formula & space group & system & functional & remark & result \\
\hline
Rh$_{4}$ZnSi$_{2}$ & P4/mmm, #123 & - & r²SCAN & - & intrinsic resistivity at 300 K 4.8 uOhm cm \\
Mg$_{2}$ZnGa$_{3}$ & Cmcm, #63 & - & r2SCAN, with independent particles & - & thin-film extinction coefficient (k) at λ = 248 nm 2.76; film refractive index at 248 nm 0.37 \\
Tm$_{3}$Rh$_{4}$Cd(01$\bar{1}$8) slab & R$\bar{3}$m, #166 & - & r²SCAN & - & surface energy 1.59 J/m² \\
NbV$_{3}$O$_{8}$ & Pmma, #51 & - & r2SCAN+U & - & maximum local moment m$_{max}$ 1.42 Bohr magnetons; μ$_{0M}$ 0.37 T \\
Fe7Ni2 & P-3m1 & - & r²SCAN & - & color coordinate difference a* − b* -3.5 \\
BaHgS$_{2}$ & Pmc2$_{1}$, #26 & - & r2SCANh & - & ε$_{s}$ 14.0 \\
zincospiroffite (Zn$_{2}$Te$_{3}$O$_{8}$) & - & gap: HSE06, wavelength: 589, thickness: 500 & r2SCAN with independent particles and HSE06's gap & - & spread of the absorption onset energy E$_{onset}$ between polarisations 0.05 eV; α(589 nm) 0.00 per μm; maximum theoretical power conversion efficiency (PCE) of a solar absorber layer 500 nm thick 0.0 %; high-frequency dielectric constant ε$_{∞}$ in the independent-particle approximation 4.05; Abbe no. 26.8 \\
Nb$_{3}$Re$_{2}$C(100) slab & P4$_{1}$32, #213 & - & r²SCAN & - & work function 3.96 eV \\
AuAsS & Pca2$_{1}$, #29 & - & HSE & - & calculated lowest direct bandgap 1.18 eV \\
Sr$_{2}$RhO$_{3}$ & Immm, #71 & - & PBEsol+U & without LO-TO splitting & maximum zone-center phonon frequency (no LO-TO splitting) 724 cm-1 \\
indium antimony telluride & Immm, #71 & - & r2SCAN+rVV10 & - & density ρ 6.92 g/cm^3; decomposition energy ΔE$_{d}$ (compound minus competing phases) 43 meV per atom; cohesive energy of the solid 2.94 eV atom⁻¹; Fermi-level density of states 0.27 per eV per atom \\
Ti5Si2N3 & R-3m & (01-18) surface & r²SCAN & - & surface energy 2.01 J/m² \\
diarsenic pentasulfide(011) slab & P2$_{1}$/c, #14 & - & r2SCAN+rVV10 & - & surface energy 0.14 J/m² \\
InWO$_{4}$ & P2/c, #13 & - & r²SCAN & - & density ρ 8.33 g/cm^3; decomposition energy ΔE$_{d}$ (compound minus competing phases) 73 meV per atom; cohesive energy of the solid 5.63 eV atom⁻¹; Fermi-level density of states 0.26 per eV per atom \\
Nb$_{3}$Ge$_{2}$ & P4/mbm, #127 & - & GGA-PBEsol & - & electrical resistivity of a square nanowire 8 nm wide at room temperature 59.2 uOhm cm \\
Na2ZrSe3 & C2/m & gap: HSE06, wavelength: 589, thickness: 500 & r2SCAN with independent particles and HSE06's gap & - & spread of the absorption onset energy E$_{onset}$ between polarisations 0.03 eV; α(589 nm) 0.00 per μm; maximum theoretical power conversion efficiency (PCE) of a solar absorber layer 500 nm thick 9.7 %; high-frequency dielectric constant ε$_{∞}$ in the independent-particle approximation 6.68 \\
RbMg4As2P & P4/mmm & - & a model fitted to full electron-phonon transport (PBEsol, on bands fitted to HSE06's, with spin-orbit coupling) & - & highest direction-averaged hole power factor (PF), modeled by a fit to full matrix elements 8.0 μW/(cm K²) \\
Lu$_{4}$In$_{2}$O$_{9}$ & P$\bar{3}$c1, #165 & gap: G0W0 & G0W0 from r2SCAN & - & calculated G0W0 direct quasiparticle gap 5.25 eV \\
Ce3HfSb5 & P63/mcm & - & r²SCAN & - & elastic shear modulus 37 GPa; Young modulus 92 GPa \\
HfZrTi$_{2}$P$_{2}$ & I4mm, #107 & - & the bands' velocities (r2SCAN, with PBEsol's spin-orbit correction) & - & ħω_p (r2SCAN, incl. any SOC correction) 3.65 eV \\
SrCrReO6 & P312 & temperature: 300, mass of: Re, mass: 52.0 & Boltzmann equation in r2SCAN, with Re's mass set to 52 & - & average phonon linewidth-to-frequency ratio at room temperature from the r2SCAN Boltzmann transport equation with the mass of one element modified 1.78 %; coherence fraction κ$_{C}$/(κ$_{P}$ + κ$_{C}$) at room temperature from r2SCAN BTE calculations with one element's mass modified 4.86 %; four-phonon scattering fraction for heat-carrying modes at room temperature from the Boltzmann transport equation with r2SCAN and an altered atomic mass for one element 7.6 %; mean free path above which phonons carry half of the heat at room temperature (Boltzmann transport equation, r²SCAN, altered mass for one element) 16.4 nm \\
BaGa$_{2}$As$_{2}$O$_{7}$(11$\bar{2}$6) slab & R32, #155 & - & r²SCAN & - & surface energy 0.82 J/m² \\
Bi$_{3}$Te$_{2}$Se$_{2}$ & R$\bar{3}$m, #166 & - & r2SCAN+rVV10 & - & net magnetization 0.00 μB/atom \\
BeAs$_{2}$(110) slab & I4$_{1}$22, #98 & - & r²SCAN & - & surface energy 0.29 J/m² \\